When SnPbSc$_{2}$O$_{6}$ (R$\bar{3}$) is calculated with GW (G0W0@PBEsol), the computed band gap is 4.70 eV.
We ran HSE06 on Ni$_{5}$Nb (F$\bar{4}$3m) (at 4 GPa) and found that its computed band gap is 0.00 eV.
When In$_{3}$AgRh$_{2}$ (P4/mmm) is calculated with PBEsol, the computed band gap is 0.00 eV.
When Pb2HgZnTe4 (Pmm2) is calculated with LDA (VWN) (remark: doubtful: the gap is so narrow that the bands may be crossed or inverted), the computed band gap is 0.04 eV.